PBEsol on HSE06 geometries predicts that a vacancy of C next to a vacancy of C in 3C-SiC in F-43m (3C polytype, charge +1, spin 1/2, about Cs symmetry, nucleus: C with 4 Si at 1.87 to 1.90 Å, 1.87 Å from the atom with the most spin, mean of 2 alike, the lower in isotropic coupling's size of 2 such) has an isotropic ¹³C hyperfine coupling constant of 15.3 MHz, a b(¹³C) (where A∥ = a + 2b) of 1.56 MHz and a net spin within the atom's Voronoi cell of 0.018 electrons.